compound	space group	system	method	strain normal to the (001) plane [%]
ZnGeP₂	P4̄m2	(001)-plane biaxial strain: +2%	r²SCAN	-1.742
Mg3BN3	P4/mmm	+3% biaxial strain in the (001) plane	r²SCAN	-1.055
ordered Mg₀.₅Zn₀.₅O	I4₁/amd	(001)-plane biaxial strain: -1.5%	r²SCAN	1.524
Cu₂VS₄	P4̄2m	(001)-plane biaxial strain: +0.8%	r2SCAN+D3(BJ)	-0.755
BeHg₃S₄	I4̄2m	(001)-plane biaxial strain: +0.5%	HSE06	-0.654
ordered Ga₀.₇₅Al₀.₂₅N	I4̄2m	(001)-plane biaxial strain: +2.4%	r²SCAN	-2.661
Fr₂RhF₅	P4/mmm	(001)-plane biaxial strain: -2%	r²SCAN	0.588
ordered MgSe₀.₂Te₀.₈	I4̄m2	(001)-plane biaxial strain: -3%	r²SCAN	3.949
LaAgSi	I4₁md	(001)-plane biaxial strain: +1.2%	r²SCAN	-1.040
Ti3Cu4	I4/mmm	+2% biaxial strain in the (001) plane	r²SCAN	-1.790
Al₂Se₅	I4/m	(001)-plane biaxial strain: -1%	r²SCAN	0.297
ordered ZnSn₀.₅Si₀.₅As₂	I4̄2m	(001)-plane biaxial strain: -0.8%	HSE06	0.738